DFT results

crystal  system  theory  remark  defect level (0/-1) above the valence band edge of monolayer WSe2 [eV]
Se vacancy with added 2 F near the interface of amorphous HfO2 on monolayer WSe2  distance to interface 1 = 1.6 Å, in 1L-WSe2  TASK  one site in one model; the same calculation in HSE06 missed its lab check  1.06